DFT results

## Bi12FeO20 [I222]
HSE results
calculated smallest valence-to-conduction band separation at the same k-point: 1.90 eV
calculated energy gap including spin-orbit interaction: 1.82 eV

## Cs3TbTm2Se6 [C2/m]
HSE results
remark: 4f levels left out
calculated smallest valence-to-conduction band separation at the same k-point: 3.06 eV